Calculated properties

* sodium niobate (Fd-3m): DFT-r2SCAN shear modulus of elasticity 76 GPa, tensile modulus 186 GPa
* calcium pyroantimonate (P2_1): DFT-r2SCAN ρ_calc 5.12 g/cc, signed distance to the hull of all other phases (positive above) 107 meV atom⁻¹, E_coh 4.90 eV/atom
* ScRuIr5SnB (Imm2), (010) surface: DFT-r2SCAN work function φ 4.63 eV
* TaVSbTe6 (P-31c): r2SCAN+rVV10 formation enthalpy -0.25 eV/atom